DFT results

Si vacancy with added H near the interface of SiO2 on 4H-SiC(11-20), distance 2.3 Å from interface 1 into 4H-SiC | DFT-HSE06 (remark: one site in one model; this method missed its lab check) | isotropic hyperfine constant a_iso for C-13 on the atom carrying the most spin, charge state -2 115.5 MHz